Calculations on As substituting for Mg in MgSiO3 post-perovskite (Cmcm) (1 in 6) with MACE-MPA-0 (machine-learned potential) yield a substitution energy of 5.76 eV. With LDA, we obtain for a Zn-for-Al substitution (2-fold site) in BaNi$_2$Al$_9$ (P6/mmm) (substitution level 1/18) (remark: doubtful: it includes the strain energy of another functional's geometry) a substitution energy of 0.04 eV.